First-principles data

TiZr2S6 [Immm] by DFT (r2SCAN) → magnetic moment 0.02 μB per atom
monoclinic Mg4TeSeS2 [Cm] by DFT-PBEsol → formation energy -1.19 eV per atom
tetragonal Pb3SnS4 [P4/mmm], +1.6% biaxial strain parallel to (110) by DFT-PBEsol → theoretical band gap 0.00 eV
SnSi5Ge6 [Cm], +1% uniaxial strain along [010], other dimensions held by DFT-PBEsol → hole mass (harmonic mean over directions) 0.113 m_e, energy relative to the unstrained cell 0.996 meV/atom, uniaxial stress, positive in tension 1.467 GPa
rhombohedral Cr8AgO13 [R-3] by PBE+U → magnetic moment 1.04 μB per atom
cubic Ba2TiPbO6 [Fm-3m] by optB88-vdW → formation energy -2.75 eV per atom
CdSn3O4 [P4mm], on the lattice of MgSn3O4 by HSE06@PBE → theoretical band gap 0.69 eV
Ge2N2O [Cc], -0.5% uniaxial strain along [010] by DFT-PBEsol → electron effective mass 0.31 electron masses
hexagonal Zn2InScO5 [P6_3/mmc] by DFT-PBEsol → density 5.466 g/cm³, mean distance to the nearest neighbour 1.999 Å, lattice constant a 3.375 Å, lattice constant c 22.82 Å, mean distance from the Sc site to its 5 nearest neighbours 2.017 Å
tetragonal TiSiS4 [P-4m2] by DFT (LDA) → lowest optical phonon at the zone centre (negative if imaginary) 43.04 cm⁻¹
collinsite (Ca2MgH4P2O10), (001) biaxial strain, ε∥ = +2%, ε⊥ = 0 by DFT-PBEsol → theoretical smallest direct gap 5.419 eV
orthorhombic Ga2Al2SbAs3 [Fmm2] by HSE06@PBE → theoretical smallest direct gap 1.376 eV